## a 3-atom Co cluster on Si(100)-(2×1), with one NH2 and one H on each dimer, and every NH2 on the same side of the row, lowest form found, including any reaction with the surface
r²SCAN+rVV10 results
remark: this method missed its lab check; may include a change of the surface itself; an atom lies within the surface; it reacts with the surface, and a lower structure may well be missing
average energy per atom needed to remove all atoms of the cluster from the surface to vacuum as free atoms: 3.80 eV

## Ni_3 on the (101) face of α-cristobalite SiO₂, single silanol number 4.9 OH/nm², most favorable adsorption geometry found, cluster unreacted with the surface
rev-vdW-DF2 results
remark: the same calculation in r2SCAN+rVV10 missed its lab check; rests on an intact structure that is metastable against reacting with the surface; the program warned about an electronic state; the flat form isn't level
average energy per atom needed to remove all atoms of the cluster from the surface to vacuum as free atoms: 2.36 eV

## In4 cluster adsorbed on monolayer MoS₂, most favorable adsorption geometry found, cluster unreacted with the surface
HSE06+D3(BJ)//r²SCAN+rVV10 results
remark: the same calculation in r2SCAN+rVV10 missed its lab check; a larger cell may hold a lower, longer shape
average energy per atom needed to remove all atoms of the cluster from the surface to vacuum as free atoms: 1.87 eV
ΔE of fission into supported clusters of size 2 and 2: 1.02 eV